Relaxed structures from a DFT study of SiH3SiH2SiH2 adsorbed on Ni/Si-terminated NiSi(111) precovered with 1.3 iPr-amd per nm²

They can include metastable forms and reference structures, such as a clean host or a free molecule. Learned potentials proposed many of the starting structures, and made any amorphous part.

A slab (C16H41N4Ni56Si67), relaxed in rev-vdW-DF2 with the first 68 atoms held:
184
Lattice="12.7812 0 0 -2.3901 12.0786 0 0 0 25" pbc="T T F"
Si 12.391 1.375 6
Si 5.402 4.395 6
Si 11.195 7.415 6
Si 4.207 10.434 6
Ni 7.761 0.351 6.214
Ni 0.773 3.371 6.214
Ni 6.566 6.391 6.214
Ni -0.422 9.41 6.214
Si 2.795 2.331 6.349
Si 8.588 5.351 6.349
Si 1.6 8.37 6.349
Si 7.393 11.39 6.349
Si 8.068 2.721 6.425
Si 1.08 5.741 6.425
Si 6.873 8.76 6.425
Si -0.115 11.78 6.425
Ni 10.09 1.681 6.56
Ni 3.102 4.701 6.56
Ni 8.895 7.721 6.56
Ni 1.907 10.74 6.56
Si 5.46 0.657 6.774
Si 11.253 3.677 6.774
Si 4.265 6.697 6.774
Si 10.058 9.716 6.774
Ni 4.741 2.824 7.511
Ni 10.534 5.844 7.511
Ni 3.546 8.863 7.511
Ni 9.339 11.883 7.511
Ni 1.213 1.257 7.78
Ni 7.007 4.277 7.78
Ni 0.018 7.296 7.78
Ni 5.811 10.316 7.78
Si 7.483 0.404 8.517
Si 0.494 3.424 8.517
Si 6.288 6.443 8.517
Si -0.701 9.463 8.517
Ni 8.646 2.4 8.731
Ni 1.658 5.42 8.731
Ni 7.451 8.439 8.731
Ni 0.463 11.459 8.731
Si 10.668 1.36 8.866
Si 3.16 1.75 8.942
Si 3.68 4.379 8.866
Si 8.953 4.77 8.942
Si 9.473 7.399 8.866
Si 1.965 7.789 8.942
Si 2.485 10.419 8.866
Si 7.758 10.809 8.942
Ni 5.182 0.71 9.077
Ni 10.975 3.73 9.077
Ni 3.987 6.749 9.077
Ni 9.78 9.769 9.077
Si 6.345 2.706 9.291
Si -0.643 5.725 9.291
Si 5.15 8.745 9.291
Si -1.838 11.765 9.291
Ni -0.167 1.853 10.028
Ni 5.627 4.873 10.028
Ni -1.362 7.892 10.028
Ni 4.432 10.912 10.028
Ni 9.087 0.286 10.296
Ni 2.099 3.305 10.296
Ni 7.892 6.325 10.296
Ni 0.903 9.345 10.296
Si 8.368 2.453 11.033
Si 1.38 5.472 11.033
Si 7.173 8.492 11.033
Si 0.185 11.512 11.033
Ni 3.738 1.419 11.222
Ni 9.496 4.466 11.278
Ni 2.526 7.474 11.251
Ni 8.304 10.504 11.268
Si 5.787 0.385 11.389
Si 11.53 3.396 11.405
Si 4.566 6.417 11.383
Si 9.824 6.839 11.435
Si 10.344 9.454 11.392
Si 2.851 9.85 11.415
Si 11.022 0.792 11.458
Si 4.028 3.798 11.454
Ni 6.047 2.73 11.553
Ni -0.945 5.755 11.555
Ni 4.859 8.765 11.551
Ni -2.12 11.81 11.582
Si 1.448 1.728 11.787
Si 0.233 7.76 11.849
Si 7.202 4.745 11.879
Si 6.01 10.789 11.885
Ni 0.714 3.909 12.511
Ni 7.708 0.93 12.627
Ni 6.504 6.956 12.618
Ni -0.478 9.95 12.572
Ni 2.924 5.349 12.827
Ni 8.729 8.383 12.848
Ni 1.766 11.427 12.797
Ni 9.95 2.362 12.856
Si 3.42 1.391 13.612
Ni 10.329 6.482 13.63
Si 2.25 7.441 13.623
Ni 3.373 9.536 13.61
Si 8.036 10.466 13.647
Ni 11.546 0.463 13.664
Ni 4.501 3.488 13.661
Si 9.199 4.407 13.664
Si 6.487 2.448 13.899
Si -0.521 5.366 13.916
Si 4.848 5.905 13.879
Si 5.348 8.504 13.882
Si 10.682 8.878 13.892
Si 3.682 11.944 13.911
Ni 1.075 1.623 13.981
Si 11.939 2.854 13.965
Si -1.683 11.433 13.953
Ni -0.122 7.688 14.141
Ni 6.841 4.768 14.178
Si 1.196 9.702 14.179
Ni 5.694 10.821 14.196
Si 9.371 0.64 14.295
Si 2.275 3.56 14.269
Si 8.161 6.641 14.302
H 10.545 2.417 15.812
H 4.994 3.737 15.907
H -0.365 7.738 15.899
H 9.568 8.152 15.914
H 3.836 9.898 15.977
N 9.251 0.873 16.096
N 6.496 5.098 16.14
N 8.017 6.841 16.111
N 5.461 11.113 16.179
Si 0.529 8.991 16.267
H 3.514 0.921 16.463
H 3.982 5.935 16.606
H 7.624 9.487 16.605
H 11.849 0.572 16.747
C 10.142 1.901 16.701
C 5.41 4.294 16.768
C 7.176 6.014 16.802
C 8.965 7.786 16.765
C 4.407 10.293 16.838
C 6.105 12.072 16.817
H 8.633 3.452 16.86
H 5.541 8.441 16.892
H -2.049 10.695 16.873
H 1.644 8.385 17.067
H 6.588 2.531 17.197
H 10.434 6.245 17.183
H 3.163 12.045 17.16
H 3.333 4.443 17.317
C 4.215 5.104 17.291
C 8.312 9.044 17.34
C 11.375 1.324 17.395
H 12.105 2.133 17.549
C 9.437 3.017 17.473
Si -0.714 10.549 17.522
Si 2.655 0.61 17.645
C 4.919 9.05 17.565
H 9.096 9.783 17.556
C 5.893 3.204 17.724
H 10.176 3.811 17.669
C 9.979 7.11 17.691
H 2.458 10.507 17.709
C 3.389 11.09 17.655
H 1.602 1.661 17.775
H 10.783 7.824 17.922
H 4.052 8.441 17.868
H 5.027 2.606 18.048
C 8.433 0.144 18.317
H 4.341 5.519 18.301
C 7.105 6.116 18.305
H 7.76 8.876 18.275
H 11.177 0.867 18.376
H 9.02 2.702 18.439
H 5.503 9.282 18.468
H 7.642 0.851 18.605
H 6.393 3.589 18.624
H 9.555 6.78 18.647
H 9.377 0.521 18.712
H 7.835 5.42 18.746
H 6.118 5.837 18.674
H 7.334 7.12 18.666
H 3.694 11.293 18.69
H 5.836 11.261 18.794
H 3.508 0.679 18.877
H -0.954 10.07 18.929

A slab (C16H41N4Ni56Si67), relaxed in rev-vdW-DF2 with the first 68 atoms held:
184
Lattice="12.7812 0 0 -2.3901 12.0786 0 0 0 25" pbc="T T F"
Si 12.391 1.375 6
Si 5.402 4.395 6
Si 11.195 7.415 6
Si 4.207 10.434 6
Ni 7.761 0.351 6.214
Ni 0.773 3.371 6.214
Ni 6.566 6.391 6.214
Ni -0.422 9.41 6.214
Si 2.795 2.331 6.349
Si 8.588 5.351 6.349
Si 1.6 8.37 6.349
Si 7.393 11.39 6.349
Si 8.068 2.721 6.425
Si 1.08 5.741 6.425
Si 6.873 8.76 6.425
Si -0.115 11.78 6.425
Ni 10.09 1.681 6.56
Ni 3.102 4.701 6.56
Ni 8.895 7.721 6.56
Ni 1.907 10.74 6.56
Si 5.46 0.657 6.774
Si 11.253 3.677 6.774
Si 4.265 6.697 6.774
Si 10.058 9.716 6.774
Ni 4.741 2.824 7.511
Ni 10.534 5.844 7.511
Ni 3.546 8.863 7.511
Ni 9.339 11.883 7.511
Ni 1.213 1.257 7.78
Ni 7.007 4.277 7.78
Ni 0.018 7.296 7.78
Ni 5.811 10.316 7.78
Si 7.483 0.404 8.517
Si 0.494 3.424 8.517
Si 6.288 6.443 8.517
Si -0.701 9.463 8.517
Ni 8.646 2.4 8.731
Ni 1.658 5.42 8.731
Ni 7.451 8.439 8.731
Ni 0.463 11.459 8.731
Si 10.668 1.36 8.866
Si 3.16 1.75 8.942
Si 3.68 4.379 8.866
Si 8.953 4.77 8.942
Si 9.473 7.399 8.866
Si 1.965 7.789 8.942
Si 2.485 10.419 8.866
Si 7.758 10.809 8.942
Ni 5.182 0.71 9.077
Ni 10.975 3.73 9.077
Ni 3.987 6.749 9.077
Ni 9.78 9.769 9.077
Si 6.345 2.706 9.291
Si -0.643 5.725 9.291
Si 5.15 8.745 9.291
Si -1.838 11.765 9.291
Ni -0.167 1.853 10.028
Ni 5.627 4.873 10.028
Ni -1.362 7.892 10.028
Ni 4.432 10.912 10.028
Ni 9.087 0.286 10.296
Ni 2.099 3.305 10.296
Ni 7.892 6.325 10.296
Ni 0.903 9.345 10.296
Si 8.368 2.453 11.033
Si 1.38 5.472 11.033
Si 7.173 8.492 11.033
Si 0.185 11.512 11.033
Ni 3.73 1.428 11.231
Ni 9.538 4.469 11.25
Ni 2.516 7.47 11.28
Ni 8.298 10.503 11.274
Si 5.774 0.401 11.372
Si 11.03 0.781 11.45
Si 11.547 3.387 11.403
Si 4.528 6.403 11.404
Si 10.326 9.443 11.394
Si 2.843 9.851 11.415
Si 4.015 3.815 11.49
Si 9.829 6.838 11.452
Ni 4.837 8.759 11.529
Ni 6.064 2.749 11.598
Ni -0.949 5.757 11.565
Ni -2.12 11.803 11.581
Si 7.263 4.717 11.704
Si 1.44 1.732 11.791
Si 0.229 7.757 11.863
Si 6.007 10.775 11.875
Ni 0.71 3.925 12.518
Ni 7.708 0.896 12.597
Ni 6.441 6.92 12.608
Ni -0.499 9.935 12.571
Ni 9.963 2.338 12.831
Ni 8.691 8.345 12.843
Ni 1.748 11.406 12.8
Ni 3.02 5.396 12.971
Si 3.395 1.359 13.626
Si 9.188 4.353 13.649
Ni 3.348 9.508 13.62
Ni 11.532 0.441 13.668
Ni 4.493 3.444 13.684
Ni 10.23 6.448 13.686
Si 2.228 7.432 13.664
Si 8.017 10.442 13.659
Ni 6.867 4.469 13.834
Si 5.383 8.556 13.805
Si -0.586 5.353 13.925
Si 10.643 8.85 13.883
Si 3.686 11.899 13.858
Ni 1.056 1.601 13.986
Si 6.359 2.27 14.014
Si 11.929 2.833 13.971
Si -1.7 11.412 13.95
Si 5.037 5.789 14.132
Si 2.267 3.527 14.225
Si 7.976 6.513 14.233
Ni -0.159 7.668 14.158
Si 1.158 9.69 14.195
Ni 5.686 10.824 14.189
Si 9.358 0.643 14.276
H 10.356 2.555 15.784
H 9.135 8.117 15.802
H 3.795 4.593 15.877
H -0.405 7.687 15.899
H 3.723 9.968 15.924
N 5.364 5.887 16.006
N 7.498 6.907 15.974
N 9.156 0.937 16.063
N 5.336 11.202 16.145
Si 0.387 9.014 16.268
C 6.438 6.384 16.64
H 7.302 9.531 16.614
C 9.95 2.036 16.67
C 4.321 5.079 16.72
H 2.904 6.719 16.729
C 8.539 7.75 16.656
C 8.336 0.112 16.771
H 5.347 0.168 16.764
H 11.742 0.832 16.821
H 8.242 3.376 16.8
C 4.214 10.464 16.784
H 10.489 10.654 16.81
H 2.942 1.083 16.863
H 9.981 6.155 16.902
H 5.685 3.413 17.043
H 5.208 8.575 17.114
H 1.477 8.487 17.153
C 7.995 9.024 17.301
C 11.179 1.548 17.439
C 9.138 3.118 17.389
C 3.249 5.922 17.404
H 2.194 10.785 17.427
C 3.132 11.358 17.393
C 4.831 3.894 17.546
H 9.763 4.021 17.459
C 9.537 6.961 17.506
H 8.839 9.703 17.485
Si -1.009 10.424 17.538
H 11.841 2.403 17.642
H 4.022 3.149 17.595
H 2.384 5.276 17.627
C 4.631 9.31 17.692
H 10.352 7.634 17.811
Si 2.28 0.459 18.045
C 6.504 6.291 18.143
H 3.723 8.812 18.062
C 8.161 0.359 18.25
H 3.576 6.383 18.347
H 7.487 8.875 18.263
H 7.41 1.143 18.426
H 10.946 1.07 18.402
H 8.836 2.849 18.41
H 7.015 5.356 18.424
H 9.105 6.526 18.418
H 3.339 11.689 18.418
H 1.188 1.363 18.52
H 5.11 4.148 18.576
H 5.51 6.293 18.594
H 7.072 7.115 18.572
H 5.231 9.616 18.562
H 9.1 0.687 18.701
H -1.354 9.766 18.849
H 5.447 11.531 18.763
H 3.272 0.348 19.161
